Calculated properties

We ran r2SCAN+rVV10//rev-vdW-DF2 on solid Fe(C8H7)(C5H5) (C8H7 has SMILES CC#Cc1ccc[cH-]1) (4 formula units per primitive cell of the P-1 molecular crystal) (remark: the same calculation in rev-vdW-DF2 missed its lab check on differences between like compounds; melting and decomposition are ignored) and found that its log10(p_vap/Pa) at 25 °C is -1.5, its log10(p_vap/Pa) at 75 °C is 1.0, its log10(p_vap/Pa) at 125 °C is 2.9 and its temperature at which the vapour pressure of the solid reaches 1 Torr is 376 K.

We ran r2SCAN-D4//rev-vdW-DF2 on solid Ni(tBu-dad)2 (molecular crystal, space group P21/c) (remark: the same calculation in rev-vdW-DF2 missed its lab check on differences between like compounds; melting and decomposition are ignored; this method overstates metal-organics' vapor pressures, on average over tenfold) and found that its log10(p_vap/Pa) at 25 °C is -2.6, its log10(p_vap/Pa) at 125 °C is 2.3, its log10(p_vap/Pa) at 175 °C is 3.8, its log10(p_vap/Pa) at 225 °C is 5.1 and its temperature at which the vapour pressure of the solid reaches 1 Torr is 395 K.

We ran rev-vdW-DF2 on solid In2(C8H18As)2(Et)4 (C8H18As has SMILES CC(C)(C)[As-]C(C)(C)C) (2 formula units per primitive cell of the P2/c molecular crystal) (remark: this method missed its lab check on differences between like compounds; melting and decomposition are ignored; this method overstates metal-organics' vapor pressures, on average over tenfold; this functional's sublimation energies depend on the pseudopotentials) and found that its log10(p_vap/Pa) at 25 °C is -8.1, its log10(p_vap/Pa) at 150 °C is -0.2, its log10(p_vap/Pa) at 200 °C is 1.8, its log10(p_vap/Pa) at 250 °C is 3.4 and its temperature at which the vapour pressure of the solid reaches 1 Torr is 484 K.

We ran PBE0-D4//rev-vdW-DF2 on solid Sn(tBu)2(OAc)2 (4 formula units per primitive cell of the P21/c molecular crystal) (remark: the same calculation in rev-vdW-DF2 missed its lab check on differences between like compounds; melting and decomposition are ignored; this method overstates metal-organics' vapor pressures, on average over tenfold) and found that its log10(p_vap/Pa) at 25 °C is 1.3, its log10(p_vap/Pa) at 50 °C is 2.5, its log10(p_vap/Pa) at 100 °C is 4.5, its log10(p_vap/Pa) at 150 °C is 5.9 and its temperature at which the vapour pressure of the solid reaches 1 Torr is 315 K.

When solid Ta2(OiPr)8(OMe)2 (molecular crystal, space group P-1, 1 formula unit per primitive cell) is calculated with PBE0-D4//rev-vdW-DF2 (remark: the same calculation in rev-vdW-DF2 missed its lab check on differences between like compounds; melting and decomposition are ignored; this method overstates metal-organics' vapor pressures, on average over tenfold; a very soft mode may overstate the entropy and pressure), the log10(p_vap/Pa) at 25 °C is -1.7.

We ran PBE0-D4//rev-vdW-DF2 on solid Cu(C11H19O2)(C8H18Si2) (C11H19O2 has SMILES CC(C)CC(=O)C=C([O-])C(C)(C)C, C8H18Si2 has SMILES C[Si](C)(C)C#C[Si](C)(C)C) (molecular crystal, space group P21/c, 4 formula units per primitive cell) (remark: the same calculation in rev-vdW-DF2 missed its lab check on differences between like compounds; melting and decomposition are ignored; this method overstates metal-organics' vapor pressures, on average over tenfold; a very soft mode may overstate the entropy and pressure) and found that its log10(p_vap/Pa) at 25 °C is -1.1 and its log10(p_vap/Pa) at 75 °C is 2.0.

When solid Al2(NMe2)4(Me)2 (hypothetical molecular crystal isostructural with the Ga analogue, space group P21/c, 4 f.u. per primitive cell, ordered approximation to a disordered crystal) is calculated with PBE0-D4//rev-vdW-DF2 (remark: the same calculation in rev-vdW-DF2 missed its lab check on differences between like compounds; melting and decomposition are ignored; this method overstates metal-organics' vapor pressures, on average over tenfold), the log10(p_vap/Pa) at 25 °C is 1.2, the log10(p_vap/Pa) at 50 °C is 2.3, the log10(p_vap/Pa) at 100 °C is 4.2, the log10(p_vap/Pa) at 150 °C is 5.6 and the temperature at which the vapour pressure of the solid reaches 1 Torr is 319 K.

We ran r2SCAN+rVV10//rev-vdW-DF2 on solid Cr(C9H10S)(CO)3 (C9H10S has SMILES CC1SCc2ccccc21) (crystalline molecular solid of P21 symmetry, 2 formula units per primitive unit cell) (remark: the same calculation in rev-vdW-DF2 missed its lab check on differences between like compounds; melting and decomposition are ignored) and found that its log10(p_vap/Pa) at 25 °C is -4.6, its log10(p_vap/Pa) at 100 °C is -0.4, its log10(p_vap/Pa) at 150 °C is 1.6, its log10(p_vap/Pa) at 200 °C is 3.1 and its temperature at which the vapour pressure of the solid reaches 1 Torr is 439 K.